First-principles data

MACE-MPA-0 (machine-learned potential) gives Hf3Ru2Ni (space group P4/mmm) a bulk modulus B of 165 GPa. TPSSh gives N substituting for O (site 1 of 3) in Sr2CuSi2O7 (space group P-421m) (3.57% N) a calculated HOMO-LUMO gap of 1.449 eV, a net spin magnetic moment per cell of 5 Bohr magnetons and a highest spin magnetic moment among all atomic sites of 0.723 Bohr magnetons. r²SCAN gives In substituting for Ti in Ti3Pt (space group Pm-3n) (1 in 24) a unit cell dimension a of 5.038 Å, an average distance from the impurity site to the 14 nearest atoms of 2.967 Å and a change in cell volume per atom of 0.909 %. GGA-PBEsol predicts that a neutral Zr-on-Fe antisite in CaZrFe4Si4 (space group P4/mmm) (40-atom cell) has an average nearest-neighbor outward relaxation at the defect site of 0.285 Å and a maximum host-atom displacement of 0.312 Å.